crystal  case  method  remark  result
amorphous InGaZnO4 quenched at 270 K/ps  Zn atom (bonded to 4 O; 3.74 Å from the defect) at an O vacancy (charge +2; the missing O was bonded to 1 In and 2 Zn; nearest metals Zn at 1.9 Å, Zn at 2.3 Å, In at 2.4 Å, Zn at 3.3 Å and In at 3.3 Å)  LAK on r²SCAN geometries  such values missed their lab check; a learned potential made the glass  electric quadrupole interaction constant C_Q(⁶⁷Zn) -21.6 MHz
non-crystalline In-Zn oxide of metal composition In:Zn = 1:3  Zn atom (bonded to 4 O; 3.96 Å from the defect) at interstitial H (charge -1; as a hydroxyl; nearest metals Zn at 2.2 Å, Zn at 2.3 Å, In at 2.5 Å, In at 2.6 Å and In at 2.6 Å)  LAK on r²SCAN geometries  such values missed their lab check; a learned potential made the glass; it may ionize in a larger cell; metals trap two of the electrons, and in HSE06 such forms are almost never as stable as charge +1; includes a lasting rearrangement of the glass  electric quadrupole interaction constant C_Q(⁶⁷Zn) 18.4 MHz
a-In–Ga–Zn–O with cation ratio In:Ga:Zn = 5:1:6  Zn atom (bonded to 5 O; to 4 O without the defect; 2.95 Å from the defect) at an O vacancy holding one H (charge +1; as H on metal; the missing O was bonded to 2 In and 2 Zn; nearest metals Zn at 2.0 Å, In at 2.3 Å, Zn at 2.4 Å, In at 2.5 Å and Zn at 2.9 Å)  r2SCAN  such values missed their lab check; a learned potential made the glass  electric quadrupole interaction constant C_Q(⁶⁷Zn) 15.1 MHz; asymmetry parameter η of the electric field gradient tensor 0.37
a-In–Ga–Zn–O with cation ratio In:Ga:Zn = 4:2:3  Zn atom (bonded to 4 O; 2.84 Å from the defect) at interstitial H (charge -1; as a hydroxyl; nearest metals In at 2.3 Å, Zn at 2.5 Å, In at 2.6 Å, Zn at 2.8 Å and In at 2.9 Å)  LAK on r²SCAN geometries  such values missed their lab check; a learned potential made the glass; metals trap two of the electrons, and in HSE06 such forms are almost never as stable as charge +1; includes a lasting rearrangement of the glass  electric quadrupole interaction constant C_Q(⁶⁷Zn) 29.1 MHz
a-In–Ga–Zn–O with cation ratio In:Ga:Zn = 2:1:1  Zn atom (bonded to 5 O; 2.34 Å from the defect) at interstitial H (charge +1; as a hydroxyl; nearest metals Zn at 2.3 Å, Zn at 2.3 Å, In at 2.6 Å, Ga at 2.8 Å and In at 3.0 Å)  LAK on r²SCAN geometries  such values missed their lab check; a learned potential made the glass  electric quadrupole interaction constant C_Q(⁶⁷Zn) 8.8 MHz
amorphous In-Ga-Zn oxide (In:Ga:Zn = 1:1:4)  Zn atom (bonded to 4 O at 1.90 to 2.06 Å), defect-free, quenched sample 3  r²SCAN with semicore states  such values missed their lab check; a learned potential made the glass; the sign means little, as η is near 1  electric quadrupole interaction constant C_Q(⁶⁷Zn) -14.5 MHz
amorphous In-Ga-Zn oxide (In:Ga:Zn = 1:3:6)  Zn atom (bonded to 4 O; 2.75 Å from the defect) at an O vacancy holding two H (charge +2; as one H on metal and a hydroxyl; the missing O was bonded to 1 Ga and 3 Zn; nearest metals Ga at 1.8 Å, Zn at 2.1 Å, Zn at 2.3 Å, Zn at 2.8 Å and Zn at 3.3 Å)  r2SCAN  such values missed their lab check; a learned potential made the glass; the structure isn't a minimum in HSE06  electric quadrupole interaction constant C_Q(⁶⁷Zn) 19.1 MHz; asymmetry parameter η of the electric field gradient tensor 0.50
non-crystalline In-Zn oxide of metal composition In:Zn = 1:1  Zn atom (bonded to 5 O; 2.58 Å from the defect) at interstitial H (charge -1; as a hydroxyl; nearest metals Zn at 2.5 Å, Zn at 2.5 Å, Zn at 2.6 Å, In at 2.6 Å and In at 2.6 Å)  HSE06 on r²SCAN geometries  such values missed their lab check; a learned potential made the glass; metals trap two of the electrons, and in HSE06 such forms are almost never as stable as charge +1  electric quadrupole interaction constant C_Q(⁶⁷Zn) -10.5 MHz
a-In–Ga–Zn–O with cation ratio In:Ga:Zn = 3:1:1  Zn atom (bonded to 5 O; 3.86 Å from the defect) at an O vacancy (charge 0; the missing O was bonded to 3 In and 1 Ga; nearest metals In at 1.7 Å, Ga at 1.7 Å, In at 2.6 Å, In at 2.8 Å and In at 3.5 Å)  HSE06 on r²SCAN geometries  such values missed their lab check; a learned potential made the glass  electric quadrupole interaction constant C_Q(⁶⁷Zn) -25.6 MHz